Simulation summary

| Compound | Space group | System | Theory | Remark | Result | experimental value |
|---|---|---|---|---|---|---|
| SrNi4In2 | I4/mcm | - | MACE-MPA-0 (machine-learned potential) | without LO-TO splitting | highest zone-center phonon 231 cm⁻¹ | - |
| CdO | I4/m | (100) surface, 9.0 Å film | HSE | - | calculated band gap 1.43 eV | bulk CdO (phase not stated): optical gap = 2.1 eV (table mostly from optical gaps) |
| Cr3Se4 | P-1 | V substituting for Cr (site 1 of 2), 1 in 12 | r2SCAN+rVV10 | - | density of states within about 0.4 eV of the Fermi level 0.266 states/eV per atom; spin polarisation near the Fermi level 13.22 %; net spin moment of the cell 0.971 μB; largest spin moment on one atom 3.333 μB | - |
| Hf2ZrRhAu2Al3 | Amm2 | Ta_Zr defect, 1 of 4 replaced | r²SCAN | - | density of states within about 0.4 eV of the Fermi level 0.450 states/eV per atom | - |